DFT (r2SCAN) run on MnNi₁₂Ga₃ (P4/mmm) finished: mean Bader basin volume (Mn) = 10.0 Å³, mean Bader basin volume (Ni) = 11.2 Å³, mean Bader basin volume (Ga) = 10.9 Å³
DFT (r2SCAN) run on BaAl₂P₂ (P2₁/m) finished: mean Bader basin volume (Ba) = 27.2 Å³, mean Bader basin volume (Al) = 11.1 Å³, mean Bader basin volume (P) = 34.7 Å³
DFT (r2SCAN) run on Pd₁₄AgSn (P4/mmm) finished: mean Bader basin volume (Pd) = 15.4 Å³, mean Bader basin volume (Ag) = 14.8 Å³, mean Bader basin volume (Sn) = 14.8 Å³
DFT (r2SCAN) run on Ca₃Pd₄Al₄ (Immm) finished: mean Bader basin volume (Ca) = 13.5 Å³, mean Bader basin volume (Pd) = 31.6 Å³, mean Bader basin volume (Al) = 11.6 Å³
r²SCAN+rVV10 run on C₁₁H₁₀F₂O₂ (P-1) finished: mean Bader basin volume (C) = 9.1 Å³, mean Bader basin volume (H) = 6.2 Å³, mean Bader basin volume (O) = 16.3 Å³, mean Bader basin volume (F) = 16.1 Å³
DFT (r2SCAN) run on Ti6In2Si (P-62m) finished: mean Bader basin volume (Ti) = 13.8 Å³, mean Bader basin volume (In) = 28.4 Å³, mean Bader basin volume (Si) = 23.1 Å³
DFT (r2SCAN) run on WCo2Ni6 (C2/m) finished: mean Bader basin volume (W) = 13.2 Å³, mean Bader basin volume (Co) = 10.6 Å³, mean Bader basin volume (Ni) = 10.8 Å³
r²SCAN+rVV10 run on C₂₄H₁₈Cl₄N₂O₈ (P-1) finished: mean Bader basin volume (C) = 8.9 Å³, mean Bader basin volume (H) = 4.9 Å³, mean Bader basin volume (O) = 16.3 Å³, mean Bader basin volume (N) = 13.7 Å³, mean Bader basin volume (Cl) = 27.2 Å³